Computed values

formula; space group; system; functional; result
Cr₃AgO₈; P-1, #2; neutral V(Cr) center (6-fold site), 36-site supercell; PBEsol+DMFT; "largest lasting moment of a d shell in the paramagnet 2.761 μB; largest instantaneous moment of a d shell 2.985 μB"
CoPd2Ge7Sb; P1; -; PBEsol+DMFT; "largest lasting moment of a d shell in the paramagnet 0.037 μB; largest instantaneous moment of a d shell 1.318 μB; mass enhancement of the quasiparticles 1.048"
WMo₂SnS₈; P-6m2, #187; -; PBEsol+DMFT; "largest lasting moment of a d shell in the paramagnet 0.000 μB; largest instantaneous moment of a d shell 1.739 μB"
Mn₃N(11-20) surface; P-6m2, #187; film thickness 7.7 Å; PBEsol+DMFT; "largest lasting moment of a d shell in the paramagnet 3.862 μB; largest instantaneous moment of a d shell 3.951 μB"
V₃CoGaSe₈; R3m, #160; As(Se) center (next to 1 Ga and 3 V), sublattice concentration 1/16; PBEsol+DMFT; "largest lasting moment of a d shell in the paramagnet 0.848 μB; largest instantaneous moment of a d shell 1.961 μB"
CoNi₂AgAl₄; P4/mmm, #123; neutral V(Ag) center, 32-site supercell; PBEsol+DMFT; "largest lasting moment of a d shell in the paramagnet 0.372 μB; largest instantaneous moment of a d shell 1.347 μB"
SrPdMnGe₂; I-4m2, #119; -; PBEsol+DMFT; "largest lasting moment of a d shell in the paramagnet 2.997 μB; largest instantaneous moment of a d shell 3.286 μB"
Fe₂Al₃; I4/mmm, #139; neutral V(Fe) center, 25-site supercell; PBEsol+DMFT; "largest lasting moment of a d shell in the paramagnet 0.531 μB; largest instantaneous moment of a d shell 1.718 μB"
Mg₄RhAu₂Ag; R-3m, #166; -; PBEsol+DMFT; "largest lasting moment of a d shell in the paramagnet 0.041 μB; largest instantaneous moment of a d shell 0.934 μB"
Li₂NiO₃(010) surface; C2/m, #12; film thickness 4.2 Å; PBEsol+DMFT; "largest lasting moment of a d shell in the paramagnet 0.746 μB; largest instantaneous moment of a d shell 1.404 μB; mass enhancement of the quasiparticles 1.900"
Fe3Al; Fm-3m; Ga substituting for Al, 1 in 8; PBEsol+DMFT; "largest lasting moment of a d shell in the paramagnet 2.302 μB; largest instantaneous moment of a d shell 2.601 μB"
Fe5Sn; P-3m1; (10-10) surface, 7.1 Å film; PBEsol+DMFT; "largest lasting moment of a d shell in the paramagnet 2.497 μB; largest instantaneous moment of a d shell 2.706 μB"